Computed values

Si₅CSn₄ (R3m, #160) / PBEsol / DOS within ~0.2 eV of EF: 0.098 states/eV per atom
RbKNaAs (P6₃mc, #186), on the lattice of RbKNaSb / LC-ωPBE / theoretical Eg: 4.25 eV
4H hexagonal elemental silver, +4.5% shear strain between [1-100] and [11-20] / GFN1-xTB (tight binding) / E_strain: 3.796 meV atom⁻¹ / shear stress component: 1.298 GPa
wurtzstannite copper zinc tin sulfide / PBEsol (remark: doubtful: the gap is so narrow that the bands may be crossed or inverted) / theoretical Eg^dir: 0.073 eV